First-principles data

(2×1)-reconstructed Si(100) surface with each dimer capped by one OH and one H and all OH on the same side of the row, band of the antisymmetric C-H stretch of CH3 bonded to C (6 modes per cell) at the reacting site after the step O-H* + Hf(NEtMe)4 → O-Hf(NEtMe)3* + HNEtMe, supercell cross-section 1.2 nm² | r2SCAN+rVV10 (remark: the product may have lower forms) | min. harmonic freq. in the band: 3088 cm⁻¹ | harmonic vibrational frequency of the band's highest mode: 3099 cm⁻¹